{"formula": "tetragonal Na₃Cd₄VS₈", "sg": "P4̄, #81", "xc": "r2SCAN+rVV10", "shear modulus [GPa]": 9, "Young's modulus [GPa]": 24}